Calculated properties

Ca2HFBr2 [P-4m2] by r2SCAN+D3(BJ) => Voigt–Reuss–Hill shear modulus 21.70 GPa, Hill-averaged Young's modulus 52.53 GPa, elastic modulus C<sub>11</sub> 96.69 GPa, elastic modulus C<sub>12</sub> 18.24 GPa, elastic modulus C<sub>13</sub> 21.29 GPa, elastic modulus C<sub>33</sub> 22.99 GPa
ZrBi [P4/nmm, No. 129] by PET-OMAD-S (machine-learned potential) => Voigt–Reuss–Hill shear modulus 38.39 GPa, Hill-averaged Young's modulus 100.3 GPa, elastic modulus C<sub>11</sub> 116.0 GPa, elastic modulus C<sub>12</sub> 83.22 GPa, elastic modulus C<sub>13</sub> 58.05 GPa, elastic modulus C<sub>33</sub> 147.6 GPa
Ba<sub>3</sub>SrCu<sub>2</sub>Si<sub>4</sub>O<sub>14</sub> [Cm, No. 8] by MACE-MPA-0 (machine-learned potential) => Voigt–Reuss–Hill shear modulus 37.24 GPa, Hill-averaged Young's modulus 96.76 GPa, highest Γ-point phonon frequency of the simulation cell 931.3 1/cm, formation energy referenced to the P-421m phases of Ba<sub>2</sub>CuSi<sub>2</sub>O<sub>7</sub> and Sr<sub>2</sub>CuSi<sub>2</sub>O<sub>7</sub> -0.857 meV/atom, ν<sub>VRH</sub> 0.299, longitudinal acoustic velocity (polycrystalline average) 5.491 km/s
TiMnGaC [P6<sub>3</sub>mc, No. 186] by DFT (r2SCAN) (remark: doubtful) => Voigt–Reuss–Hill shear modulus 93.20 GPa, Hill-averaged Young's modulus 217.8 GPa, elastic modulus C<sub>11</sub> 192.1 GPa, elastic modulus C<sub>12</sub> 22.85 GPa, elastic modulus C<sub>13</sub> 81.77 GPa, elastic modulus C<sub>33</sub> 274.9 GPa
NaAgGaAlO4 [I-4] by MACE-MPA-0 (machine-learned potential) => Voigt–Reuss–Hill shear modulus 34.43 GPa, Hill-averaged Young's modulus 91.04 GPa, elastic modulus C<sub>11</sub> 133.4 GPa, elastic modulus C<sub>12</sub> 61.96 GPa, elastic modulus C<sub>13</sub> 72.92 GPa, elastic modulus C<sub>33</sub> 93.40 GPa
Ca<sub>2</sub>Ti<sub>2</sub>SO<sub>5</sub> [Fmm2, No. 42] by MACE-MPA-0 (machine-learned potential) => Voigt–Reuss–Hill shear modulus 45.93 GPa, Hill-averaged Young's modulus 118.0 GPa, highest Γ-point phonon frequency of the simulation cell 762.4 1/cm, ν<sub>VRH</sub> 0.284, longitudinal acoustic velocity (polycrystalline average) 6.778 km/s, speed of sound (shear waves, polycrystal) 3.722 km/s
TaNbVN<sub>3</sub> [P3m1, No. 156] by PET-OMAD-S (machine-learned potential) => Voigt–Reuss–Hill shear modulus 208.7 GPa, Hill-averaged Young's modulus 511.4 GPa, elastic modulus C<sub>11</sub> 562.0 GPa, elastic modulus C<sub>12</sub> 168.0 GPa, elastic modulus C<sub>13</sub> 153.4 GPa, elastic modulus C<sub>33</sub> 733.8 GPa
LuY<sub>2</sub>Fe<sub>6</sub>Co<sub>3</sub> [R-3m, No. 166] by SevenNet-0 (machine-learned potential) => Voigt–Reuss–Hill shear modulus 34.54 GPa, Hill-averaged Young's modulus 92.54 GPa, elastic modulus C<sub>11</sub> 132.7 GPa, elastic modulus C<sub>12</sub> 69.40 GPa, elastic modulus C<sub>13</sub> 73.67 GPa, elastic modulus C<sub>33</sub> 173.6 GPa
Mg<sub>4</sub>Pt<sub>4</sub>Zn<sub>3</sub>In [P-43m, No. 215] by SevenNet-l3i5 (machine-learned potential) => Voigt–Reuss–Hill shear modulus 7.91 GPa, Hill-averaged Young's modulus 23.02 GPa, highest Γ-point phonon frequency of the simulation cell 214.3 1/cm, formation energy referenced to the F-43m phases of MgPtIn and MgPtZn 9.412 meV/atom, ν<sub>VRH</sub> 0.456, longitudinal acoustic velocity (polycrystalline average) 3.412 km/s
Hf<sub>3</sub>ZrRe<sub>8</sub> [P3m1, No. 156] by PET-MAD-S 1.6 (machine-learned potential) => Voigt–Reuss–Hill shear modulus 50.90 GPa, Hill-averaged Young's modulus 138.8 GPa, highest Γ-point phonon frequency of the simulation cell 227.8 1/cm, formation energy referenced to the P63/mmc phases of HfRe<sub>2</sub> and ZrRe<sub>2</sub> 1.390 meV/atom, ν<sub>VRH</sub> 0.363, longitudinal acoustic velocity (polycrystalline average) 3.724 km/s
ZrNbW<sub>2</sub>N<sub>4</sub> [P-6m2, No. 187] by MACE-MPA-0 (machine-learned potential) (remark: doubtful: it relaxed to a cell whose proportions differ from the given one's by over 8%) => Voigt–Reuss–Hill shear modulus 76.98 GPa, Hill-averaged Young's modulus 208.8 GPa, elastic modulus C<sub>11</sub> 328.4 GPa, elastic modulus C<sub>12</sub> 205.8 GPa, elastic modulus C<sub>13</sub> 201.3 GPa, elastic modulus C<sub>33</sub> 304.4 GPa
CoPd<sub>2</sub> [Immm, No. 71] by EAM (force field) => Voigt–Reuss–Hill shear modulus 61.44 GPa, Hill-averaged Young's modulus 167.4 GPa, ν<sub>VRH</sub> 0.362, longitudinal acoustic velocity (polycrystalline average) 5.088 km/s, speed of sound (shear waves, polycrystal) 2.365 km/s, elastic Debye temperature θ<sub>D</sub> 331.4 K
Cd<sub>2</sub>Hg<sub>3</sub>Te<sub>5</sub> [Imm2, No. 44] by DFT (PBEsol) => Voigt–Reuss–Hill shear modulus 14.01 GPa, Hill-averaged Young's modulus 37.80 GPa, ν<sub>VRH</sub> 0.349, longitudinal acoustic velocity (polycrystalline average) 2.920 km/s, speed of sound (shear waves, polycrystal) 1.407 km/s, elastic Debye temperature θ<sub>D</sub> 144.9 K
YScCSe [P6<sub>3</sub>mc, No. 186] by PET-OMat-S (machine-learned potential) => Voigt–Reuss–Hill shear modulus 70.56 GPa, Hill-averaged Young's modulus 172.4 GPa, elastic modulus C<sub>11</sub> 191.3 GPa, elastic modulus C<sub>12</sub> 57.11 GPa, elastic modulus C<sub>13</sub> 55.80 GPa, elastic modulus C<sub>33</sub> 211.1 GPa
Ga<sub>2</sub>Se<sub>5</sub> [C2/m, No. 12] by PET-OMAD-S+D3(BJ) (machine-learned potential) => Voigt–Reuss–Hill shear modulus 20.89 GPa, Hill-averaged Young's modulus 51.76 GPa, ν<sub>VRH</sub> 0.239
InCl<sub>3</sub> [C2/m, No. 12] by BEEF-vdW => Voigt–Reuss–Hill shear modulus 6.87 GPa, Hill-averaged Young's modulus 17.93 GPa, ν<sub>VRH</sub> 0.304
Al<sub>2</sub>AsSb [I-42d, No. 122] by MACE-MPA-0 (machine-learned potential) => Voigt–Reuss–Hill shear modulus 29.17 GPa, Hill-averaged Young's modulus 75.53 GPa, elastic modulus C<sub>11</sub> 85.75 GPa, elastic modulus C<sub>12</sub> 48.40 GPa, elastic modulus C<sub>13</sub> 49.08 GPa, elastic modulus C<sub>33</sub> 87.09 GPa
MgYPt2 [P4/mmm] by PET-MAD-S 1.6 (machine-learned potential) (remark: doubtful: it relaxed to a cell whose proportions differ from the given one's by over 8%) => Voigt–Reuss–Hill shear modulus 35.54 GPa, Hill-averaged Young's modulus 95.68 GPa, elastic modulus C<sub>11</sub> 129.7 GPa, elastic modulus C<sub>12</sub> 82.15 GPa, elastic modulus C<sub>13</sub> 93.39 GPa, elastic modulus C<sub>33</sub> 139.4 GPa
NbPtAg<sub>3</sub>Pd [Pm, No. 6] by PET-MAD-S 1.6 (machine-learned potential) => Voigt–Reuss–Hill shear modulus 38.36 GPa, Hill-averaged Young's modulus 104.9 GPa, formation energy referenced to the Cmmm phases of NbPtPd<sub>4</sub> and NbPtAg<sub>4</sub> -6.574 meV/atom, ν<sub>VRH</sub> 0.367, longitudinal acoustic velocity (polycrystalline average) 3.903 km/s, speed of sound (shear waves, polycrystal) 1.791 km/s
Cd<sub>2</sub>Zn<sub>3</sub>S<sub>2</sub>Se<sub>3</sub> [R3m, No. 160] by PET-OMAD-S (machine-learned potential) => Voigt–Reuss–Hill shear modulus 23.20 GPa, Hill-averaged Young's modulus 61.75 GPa, elastic modulus C<sub>11</sub> 94.98 GPa, elastic modulus C<sub>12</sub> 43.64 GPa, elastic modulus C<sub>13</sub> 39.65 GPa, elastic modulus C<sub>33</sub> 112.1 GPa
Sb<sub>2</sub>SeTe<sub>2</sub> [P2/m, No. 10] by PET-OMAD-S+D3(BJ) (machine-learned potential) => Voigt–Reuss–Hill shear modulus 19.73 GPa, Hill-averaged Young's modulus 52.01 GPa, ν<sub>VRH</sub> 0.318
Ta<sub>2</sub>MnFe [Fm-3m, No. 225] by PET-OMat-S (machine-learned potential) => Voigt–Reuss–Hill shear modulus 75.93 GPa, Hill-averaged Young's modulus 203.3 GPa, elastic modulus C<sub>11</sub> 316.9 GPa, elastic modulus C<sub>12</sub> 156.2 GPa, elastic modulus C<sub>44</sub> 73.12 GPa, ν<sub>VRH</sub> 0.339
La2Cu8AlIn [Immm] by SevenNet-0 (machine-learned potential) => Voigt–Reuss–Hill shear modulus 27.62 GPa, Hill-averaged Young's modulus 75.28 GPa, highest Γ-point phonon frequency of the simulation cell 295.6 1/cm, formation energy referenced to the Cmmm phases of LaCu<sub>4</sub>In and LaCu<sub>4</sub>Al 0.618 meV/atom, ν<sub>VRH</sub> 0.363, longitudinal acoustic velocity (polycrystalline average) 4.135 km/s
SrB<sub>2</sub>C<sub>2</sub> [I4/mcm, No. 140] by PET-OMat-S (machine-learned potential) => Voigt–Reuss–Hill shear modulus 86.74 GPa, Hill-averaged Young's modulus 210.7 GPa, elastic modulus C<sub>11</sub> 351.6 GPa, elastic modulus C<sub>12</sub> 171.7 GPa, elastic modulus C<sub>13</sub> 19.01 GPa, elastic modulus C<sub>33</sub> 151.5 GPa
PdSnTe<sub>4</sub> [P2<sub>1</sub>/c, No. 14] by PET-MAD-S 1.6 (machine-learned potential) => Voigt–Reuss–Hill shear modulus 9.99 GPa, Hill-averaged Young's modulus 27.77 GPa, highest Γ-point phonon frequency of the simulation cell 152.7 1/cm, ν<sub>VRH</sub> 0.389, longitudinal acoustic velocity (polycrystalline average) 2.855 km/s, speed of sound (shear waves, polycrystal) 1.215 km/s
Cs<sub>2</sub>ZnSnTe<sub>4</sub> [I-42m, No. 121] by PET-MAD-S 1.6 (machine-learned potential) => Voigt–Reuss–Hill shear modulus 10.29 GPa, Hill-averaged Young's modulus 25.97 GPa, elastic modulus C<sub>11</sub> 29.34 GPa, elastic modulus C<sub>12</sub> 11.43 GPa, elastic modulus C<sub>13</sub> 7.47 GPa, elastic modulus C<sub>33</sub> 56.60 GPa
Mn<sub>3</sub>Sb<sub>2</sub> [R-3m, No. 166] by SevenNet-l3i5 (machine-learned potential) => Voigt–Reuss–Hill shear modulus 59.77 GPa, Hill-averaged Young's modulus 149.2 GPa, elastic modulus C<sub>11</sub> 172.3 GPa, elastic modulus C<sub>12</sub> 69.55 GPa, elastic modulus C<sub>13</sub> 46.69 GPa, elastic modulus C<sub>33</sub> 220.2 GPa
AgGe2As3 [Cc] by DFT (PBEsol) => Voigt–Reuss–Hill shear modulus 25.00 GPa, Hill-averaged Young's modulus 66.44 GPa, ν<sub>VRH</sub> 0.329, longitudinal acoustic velocity (polycrystalline average) 4.186 km/s, speed of sound (shear waves, polycrystal) 2.113 km/s, elastic Debye temperature θ<sub>D</sub> 245.8 K
Mg2GePbP4 [I-4] by DFT (r2SCAN) => Voigt–Reuss–Hill shear modulus 29.81 GPa, Hill-averaged Young's modulus 77.18 GPa, elastic modulus C<sub>11</sub> 90.64 GPa, elastic modulus C<sub>12</sub> 48.15 GPa, elastic modulus C<sub>13</sub> 50.66 GPa, elastic modulus C<sub>33</sub> 83.16 GPa
Sc<sub>2</sub>HfIn<sub>3</sub> [P4/mmm, No. 123] by MACE-MPA-0 (machine-learned potential) => Voigt–Reuss–Hill shear modulus 43.34 GPa, Hill-averaged Young's modulus 109.3 GPa, elastic modulus C<sub>11</sub> 129.8 GPa, elastic modulus C<sub>12</sub> 39.41 GPa, elastic modulus C<sub>13</sub> 58.24 GPa, elastic modulus C<sub>33</sub> 117.0 GPa
Ga5AlP2As4 [Cm] by PET-OMat-S (machine-learned potential) => Voigt–Reuss–Hill shear modulus 41.87 GPa, Hill-averaged Young's modulus 103.4 GPa, highest Γ-point phonon frequency of the simulation cell 364.4 1/cm, ν<sub>VRH</sub> 0.235, empirically predicted hardness H<sub>V</sub> 6.322 GPa, longitudinal acoustic velocity (polycrystalline average) 5.189 km/s
Li<sub>3</sub>PTe<sub>2</sub>Se<sub>2</sub> [Pc, No. 7] by PET-OMat-S (machine-learned potential) => Voigt–Reuss–Hill shear modulus 8.76 GPa, Hill-averaged Young's modulus 23.19 GPa, highest Γ-point phonon frequency of the simulation cell 405.5 1/cm, formation energy referenced to the Pmn21 phases of Li<sub>3</sub>PSe<sub>4</sub> and Li<sub>3</sub>PTe<sub>4</sub> 2.924 meV/atom, ν<sub>VRH</sub> 0.324, longitudinal acoustic velocity (polycrystalline average) 3.059 km/s